{"formula": "cubic perovskite PbSnO3", "sg": "Pm-3m", "xc": "optB88-vdW", "CBM effective mass [m_e]": 0.20}
{"formula": "As1 Ga1", "case": "at the lattice parameters of GaP", "xc": "TASK", "CBM effective mass [m_e]": 0.28, "experiment": "unstrained As1 Ga1 (F-43m): electron mass = 0.07 m_e (300 K)"}
{"formula": "Sb2O5", "sg": "P21/c", "case": "-0.8% biaxial strain in the (100) plane", "xc": "r²SCAN", "CBM effective mass [m_e]": 0.25}
{"formula": "Ge2 O8 Si1 Sn1", "sg": "C2/m", "xc": "r²SCAN", "CBM effective mass [m_e]": 0.29}
{"formula": "ordered Ca0.25Sr0.75O2", "sg": "R-3", "xc": "DFT-LDA", "CBM effective mass [m_e]": 1.47}
{"formula": "monoclinic Ba2BiTaO6", "xc": "r2SCAN+rVV10", "CBM effective mass [m_e]": 0.49}
{"formula": "S8 Sn3 Zr1", "sg": "R-3m", "xc": "AM05", "CBM effective mass [m_e]": 0.48}
{"formula": "InF", "case": "sheet", "xc": "GGA-PBEsol", "CBM effective mass [m_e]": 0.44}
{"formula": "F2 I1 K1", "sg": "R-3m", "xc": "GGA-PBEsol", "CBM effective mass [m_e]": 2.14}
{"formula": "Ag1 H2 K1 O2", "sg": "Pma2", "xc": "DFT-LDA", "CBM effective mass [m_e]": 0.51}
{"formula": "ordered Mg0.25Zn0.75O", "sg": "Cm", "xc": "GGA-PBE", "CBM effective mass [m_e]": 0.21}
{"formula": "CaMgAsI", "sg": "Pmm2", "xc": "GGA-PBE", "CBM effective mass [m_e]": 0.21}
{"formula": "B5 In1 N6", "sg": "P-62m", "xc": "PBE+D3(BJ)", "CBM effective mass [m_e]": 1.00}
{"formula": "ferroelectric LiTaO3", "sg": "R3c", "case": "+1.5% uniaxial strain along [11-20], other dimensions held", "xc": "r²SCAN", "CBM effective mass [m_e]": 0.97}
{"formula": "ScHO2", "sg": "Cmc21", "case": "at 6 GPa", "xc": "DFT-LDA", "CBM effective mass [m_e]": 1.50}
{"formula": "orthorhombic perovskite CdSnO3", "xc": "mBJ", "CBM effective mass [m_e]": 0.28}
{"formula": "ordered MoS1.75Se0.25", "sg": "Cm", "xc": "r2SCAN+D3(BJ)", "remark": "doubtful", "CBM effective mass [m_e]": 0.64}
{"formula": "C3 Si2 Ti1", "sg": "P3m1", "case": "under biaxial strain of -3% in the (0001) plane", "xc": "GGA-PBE", "CBM effective mass [m_e]": 0.60}
{"formula": "Bi1 Li2 Nb1 O6", "sg": "R3", "case": "[0001] axis strained by +2%, remaining dimensions unchanged", "xc": "GGA-PBE", "CBM effective mass [m_e]": 0.64}
{"formula": "C", "sg": "Ia-3", "case": "under biaxial strain of -2.4% in the (110) plane", "xc": "rSCAN", "CBM effective mass [m_e]": 0.42, "experiment": "unstrained C (diamond, Fd-3m): electron mass = 0.386 m_e (single crystal, conductivity, time-resolved cyclotron resonance)"}
{"formula": "2H-CuScO2", "sg": "P63/mmc", "xc": "GGA-PBE", "CBM effective mass [m_e]": 1.08}
{"formula": "Ca1 H6 Li2 Sr1", "sg": "P4/mmm", "xc": "GGA-PBE", "remark": "doubtful", "CBM effective mass [m_e]": 0.45}
{"formula": "Ge1 O6 Si2", "sg": "C2", "case": "[100] axis strained uniaxially by -2%", "xc": "GGA-PBEsol", "CBM effective mass [m_e]": 0.53}
{"formula": "brownmillerite Sr2In2O5", "sg": "Ima2", "case": "+1.6% uniaxial strain along [100]", "xc": "GGA-PBEsol", "CBM effective mass [m_e]": 0.29}